Calculated properties

Compound  Case  Theory  Remark  Segregation energy at the most favorable site relative to the corresponding bulk CoSi2 site, negative if segregating [eV]
Ti-for-Si substitution at the Σ9 (221)[1-10] STGB of fluorite-structured CoSi2  solute coverage of 0.79 nm⁻²  DFT (r2SCAN)  not checked against measurements  -1.27